DFT results

Calculations on Sr2SeF2 in I4/mmm with PET-MAD-S 1.6 (machine-learned potential) yield a formation energy of -3.48 eV per atom.

With r²SCAN+SOC, we obtain for ordered Ba0.5Sr0.5GaAl in P4mm, tetragonal a formation energy of -0.46 eV per atom.

With MACE-MPA-0 (machine-learned potential), we obtain for SnGeO3 in R3m, rhombohedral a formation energy of -1.40 eV per atom.

With DFT (LDA), we obtain for ordered Mg0.5Zn0.5Zr in P4/mmm, tetragonal a formation energy of -0.09 eV per atom.

With DFT (LDA), we obtain for Ta2ZrWC2 in P3m1 (remark: doubtful: it includes the strain energy of another functional's geometry) a formation energy of -0.49 eV per atom.

Calculations on Bi2InTe3SeCl in Cm, monoclinic with rev-vdW-DF2 (remark: doubtful: it includes the strain energy of another functional's geometry) yield a formation energy of -0.39 eV per atom.

With r²SCAN+D3(BJ)-ATM, we obtain for HfSn3O8 in P2, monoclinic (remark: doubtful: it includes the strain energy of another functional's geometry) a formation energy of -2.37 eV per atom.

With optB88-vdW, we obtain for CaSr3S4 in Cmmm a formation energy of -2.45 eV per atom.

Calculations on Mg2In2Se3Te2 in P-3m1, trigonal with DFT (LDA) yield a formation energy of -0.73 eV per atom.

With DFT-PBEsol, we obtain for K2HfTaO6 in Fm-3m, cubic a formation energy of -2.65 eV per atom.

Calculations on Ti3S2Se4 in P-3m1 with optB86b-vdW yield a formation energy of -1.27 eV per atom.

With r²SCAN+SOC, we obtain for HfZrAuZn in P4mm, tetragonal a formation energy of -0.38 eV per atom.

With DFT (r2SCAN), we obtain for Ge3C in Imm2, orthorhombic a formation energy of 0.67 eV per atom.

Calculations on YZrCu2 in Amm2, orthorhombic with BEEF-vdW (remark: doubtful: it includes the strain energy of another functional's geometry) yield a formation energy of -0.12 eV per atom.

Calculations on CaAlYZn in P4mm, tetragonal with hybrid DFT (HSE06) (remark: doubtful: it includes the strain energy of another functional's geometry) yield a formation energy of -0.32 eV per atom.

Calculations on ScNi4In in Cmmm, orthorhombic with hybrid DFT (HSE06) yield a formation energy of -0.21 eV per atom.

Calculations on AgRhCuSi in F-43m with DFT (LDA) yield a formation energy of -0.14 eV per atom.

Calculations on ScHfSn in P4/nmm, tetragonal with PET-OMat-S (machine-learned potential) yield a formation energy of -0.49 eV per atom.

With PET-MAD-S 1.6 (machine-learned potential), we obtain for LuInC3N6 in R3, rhombohedral a formation energy of -0.47 eV per atom.

Calculations on K2Na2SiCN4 in Cm, monoclinic with DFT (LDA) (remark: doubtful: it includes the strain energy of another functional's geometry) yield a formation energy of -0.42 eV per atom.

Calculations on Al5Bi2AsSb2 in R3m with PET-OMAD-S (machine-learned potential) yield a formation energy of -0.05 eV per atom.

With hybrid DFT (HSE06), we obtain for CrCu3As2 in P-4m2, tetragonal a formation energy of -0.06 eV per atom.

With optB88-vdW, we obtain for VHfCN in I41md, tetragonal (remark: doubtful: it includes the strain energy of another functional's geometry) a formation energy of -1.18 eV per atom.

With r²SCAN+rVV10, we obtain for Ti3NiPd2Ge3 in Amm2 a formation energy of -0.72 eV per atom.